Computed values

HSE06 gives Cd8SeS3Te4 (P3m1) (remark: doubtful: it includes the strain energy of another functional's geometry) an excess enthalpy over a mechanical mixture of P3m1 Cd₂STe and P3m1 Cd₂SeTe of -0.176 meV atom⁻¹.